Computed values

When a Ga atom (bonded to 4 O at 1.82 to 1.88 Å) in low-density amorphous InGaZnO4 (4.75 g/cm³) (sample 1, generated by quenching, no defect introduced) is calculated with r2SCAN with semicore states (remark: such values missed their lab check; a learned potential made the glass), the gallium-71 quadrupolar coupling C_Q is -14.8 MHz.